HSE06 on r2SCAN geometries run on InGaZnO4 in the amorphous phase, O atom (bonded to 3 In and 1 Ga; 3.47 Å from the defect) at an O vacancy holding two H (charge 0; as two H on metals; the missing O was bonded to 1 In, 1 Ga and 1 Zn; nearest metals Ga at 1.9 Å, Zn at 2.3 Å, In at 2.5 Å, Ga at 2.8 Å and Ga at 3.1 Å) (remark: such values missed their lab check; a learned potential made the glass; includes a lasting rearrangement of the glass; the sign means little, as η is near 1) finished: quadrupole coupling C_Q of ¹⁷O = -2.38 MHz